Calculated properties

[r²SCAN] calcium metatantalate (#123): D_calc = 6.85 g/cm3, ΔE vs. competing phases = 54 meV atom⁻¹, cohesive energy E_c = 7.13 eV per atom
[r2SCAN+rVV10] CrCsInSe3 (#63): D_calc = 4.80 g/cm3, ΔE vs. competing phases = 104 meV atom⁻¹, cohesive energy E_c = 3.46 eV per atom